compound  symmetry  theory  result
Y<sub>2</sub>Cu<sub>3</sub>Au  Imm2  r²SCAN  (ρλ)_max (worst transport axis) 20.1 ×10⁻¹⁶ Ω m²
Ta<sub>3</sub>Nb<sub>4</sub>Co<sub>6</sub>  R-3m  r²SCAN  (ρλ)_max (worst transport axis) 27.3 ×10⁻¹⁶ Ω m²
ZrNiAs  P6<sub>3</sub>/mmc  r²SCAN  (ρλ)_max (worst transport axis) 182 ×10⁻¹⁶ Ω m²
La<sub>2</sub>Ir<sub>3</sub>PdAs<sub>4</sub>  P-4m2  r²SCAN  (ρλ)_max (worst transport axis) 38.3 ×10⁻¹⁶ Ω m²
SrMg<sub>4</sub>Sn<sub>3</sub>  P4/mmm  r²SCAN  (ρλ)_max (worst transport axis) 118 ×10⁻¹⁶ Ω m²
Ti<sub>4</sub>Mn<sub>3</sub>Co  Pmmm  r²SCAN  (ρλ)_max (worst transport axis) 12.8 ×10⁻¹⁶ Ω m²; spin polarisation of the current -6 %
Y2Co3Ru  R-3m  r²SCAN  (ρλ)_max (worst transport axis) 20.2 ×10⁻¹⁶ Ω m²; spin polarisation of the current 9 %
TaV<sub>2</sub>B  Cmcm  r²SCAN  (ρλ)_max (worst transport axis) 21.2 ×10⁻¹⁶ Ω m²
La4Pt2In  Pbam  r²SCAN  (ρλ)_max (worst transport axis) 39.1 ×10⁻¹⁶ Ω m²; spin polarisation of the current 3 %
Nb<sub>2</sub>PdAl<sub>3</sub>  P6<sub>3</sub>/mmc  r²SCAN  (ρλ)_max (worst transport axis) 48.1 ×10⁻¹⁶ Ω m²
ScMgSn2  P4/mmm  r²SCAN  (ρλ)_max (worst transport axis) 13.0 ×10⁻¹⁶ Ω m²
Ca6Zn2N  P21/c  r²SCAN  (ρλ)_max (worst transport axis) 27.8 ×10⁻¹⁶ Ω m²; spin polarisation of the current -27 %